First-principles data

elemental silicon-I, iron on a lattice site (FeSi), charge 0, spin 2, about Cs symmetry, nucleus: Si with 4 Si at 2.34 to 2.36 Å, 3.87 Å from the atom with the most spin, mean of 2 alike / DFT-HSE06 (remark: the isotropic part lacks core polarization) / isotropic hyperfine constant a(²⁹Si): -3.89 MHz / ²⁹Si anisotropic hyperfine parameter b (with A∥ = a + 2b): -0.81 MHz
an isolated pair of neutral V and Xe atoms, lowest electronic state found, classical scattering by the repulsive part of the potential, by centre-of-mass energy / scalar-relativistic ωB97M-V (remark: not checked against measurements) / momentum transfer cross-section σmt at a collision energy of 100 eV: 4.86 Å² / momentum transfer cross-section σmt at a collision energy of 300 eV: 2.94 Å² / momentum transfer cross-section σmt at a collision energy of 1000 eV: 1.50 Å² / momentum transfer cross-section σmt at a collision energy of 3000 eV: 0.773 Å²
titanium cluster (n = 4) on a bare MgO(100) substrate, most stable structure located, not reacted with the substrate / r2SCAN+rVV10 (remark: this method missed its lab check) / per-atom dissociation energy of the supported cluster into isolated adatoms: 1.30 eV / single-atom removal energy, referenced to an isolated adatom on the surface: 2.34 eV / energy per atom above the bulk-metal reference: 2.05 eV / per-atom atomisation energy of the adsorbed cluster into gas-phase atoms, leaving the clean slab: 2.83 eV / fragmentation energy into adsorbed clusters of 2 and 2 atoms: 2.69 eV
a-HfO2 (6.7 OH/nm²), tetrakis(dimethylamido)hafnium adsorbed on a full inhibitor layer of trichloro(propyl)silane (bound by Si(nPr)Cl3 + H* → SiC3H7Cl2* + HCl; 2.5 per nm²), 1.19 nm² periodic slab, gas held at 10 Pa / transition-state theory on HSE06-D3(BJ)//r2SCAN+rVV10 (remark: not checked against measurements; one patch of a glass that a learned potential made; with estimated vibrations) / log₁₀ of the equilibrium fractional surface coverage of the undissociated molecule at 250 °C, reactions excluded: -7.1
interstitial H near the interface of pseudomorphic Si0.5Ge0.5 on Si(001), 1.4 Å into the Si from interface 1, bonded to 2 Si at charge +1, bonded to 1 Si at charge -1 / HISS (remark: one site in one model; shallow levels aren't counted) / lowest-energy charge state with the Fermi level at the Si0.5Ge0.5 valence band edge: 1 e / stable charge state at the CBM of Si0.5Ge0.5: -1 e
surface-bound CH3OH on (10-11)-oriented hexagonal MoSi2 with silicon termination / rev-vdW-DF2 (remark: this method missed its lab check on binding energies) / ΔG of adsorption at 200 °C and a pressure of 10 Pa, harmonic adsorbate model: 0.59 eV / ΔG of adsorption at 300 °C and a pressure of 10 Pa, harmonic adsorbate model: 0.83 eV / ΔG of adsorption at 400 °C and a pressure of 10 Pa, harmonic adsorbate model: 1.07 eV
α-cristobalite SiO2(101) with 4.9 F per nm², ligand transfer F* + AlCl2(CH3) → Cl* + AlFCl(CH3), which hands Cl to a top Si atom (originally bonded to 3 O and 1 F), 1.63 nm² cell / r2SCAN+rVV10 / Bader charge on the reacting Si atom in the transition state: 3.31 e / Bader charge on the reacting F atom in the transition state: -0.92 e / Bader charge on the reacting Al atom in the transition state: 2.45 e / Bader charge on the reacting Cl atom in the transition state: -0.78 e
[MoOCl4···cyclo-(OSiH2OSiH2)]‡ transition state on the gas-phase pathway to MoO(OSiH2OSiH2Cl)Cl3, singlet path; second reactant: a molecular model of a siloxane ring of two Si; surface modeled: silica / ωB97X-D3(BJ) / Si-Cl distance (forming bond): 2.29 Å / Mayer bond index for the forming Si-Cl bond: 0.71
a-Al2O3-coated a-SiO2, Si atom (bonded to 3 O at 1.64 to 1.72 Å and 1 Al at 2.40 Å; 3.1 Å from the defect's centre; 0.4 Å into the amorphous Al2O3 from the interface) at an O vacancy with added F (charge -1; 1.1 Å into the amorphous Al2O3 from the interface) in a stack / DFT-HSE06 (remark: one small model of the interface; atoms move off their sites) / Si IAO charge (ground state): 1.18 e
first intermediate in the aqueous cleavage of the Si-O bond of Si(OH)2F-OSi(OH)3 (a cluster model of SiO2) by two HF, 3 further explicit waters, etchant at 1 mol/L, its parts already together, associative path; at this point: adduct / ωB97M-V/SMD//B3LYP-D4 / WBI(Si–O_leaving): 0.64 / IAO atomic charge at the Si centre: 1.96 e / IAO charge q(O) of the leaving atom: -1.02 e
α-Al2O3 (R-3c), Mg on Al's site next to a vacancy of O, charge -1 / DFT-r2SCAN (remark: such values missed their lab check, which had only other elements) / initial-state Al 2p core-level binding energy shift relative to the pristine crystal for an atom 2.2 Å from the defect center: -0.44 eV / initial-state Al 2p core-level binding energy shift relative to the pristine crystal for an atom 2.3 Å from the defect center: -0.51 eV / initial-state Al 2p core-level binding energy shift relative to the pristine crystal for an atom 2.6 Å from the defect center: -0.47 eV / initial-state Al 2p core-level binding energy shift relative to the pristine crystal for an atom 3.1 Å from the defect center: -0.50 eV / initial-state Al 2p core-level binding energy shift relative to the pristine crystal for an atom 3.2 Å from the defect center: -0.58 eV
gallium zinc oxide (amorphous, 2 Ga per 1 Zn), Ga atom (neighbours O at 1.83, 1.86 and 1.87 Å; nearest metal Zn at 2.77 Å; 1.63 Å from the defect) with the most spin in its sphere at an O vacancy (charge +1; the missing O was bonded to 3 Ga; nearest metals Ga at 1.6 Å, Ga at 1.9 Å, Ga at 2.2 Å, Zn at 3.4 Å and Ga at 3.5 Å) / LAK on r2SCAN geometries (remark: a learned potential made the glass; this form is never the stable one in HSE06) / s-projected atomic spin population (PAW sphere): 0.069 electrons / α minus β p-electron population in the atom's PAW sphere: 0.087 electrons / d spin density integrated over the atom's PAW sphere: 0.007 electrons